| formula | system | functional | remark | monolayer height, measured from the uncoated surface's highest atom to the molecules' highest atom with H omitted [angstrom] |
|---|---|---|---|---|
| bare monoclinic HfO2(001) substrate | ordered monolayer of the carboxylic acid C11H5F17O2 (R-COOH → RCOO* + H*, R = 1H,1H,2H,2H-perfluorodecyl, H* on a surface anion), surface density 3.79 molecules per nm², 1 in each cell | rev-vdW-DF2 | this kind of calculation missed its lab check; includes a rearrangement of the surface | 14.4 |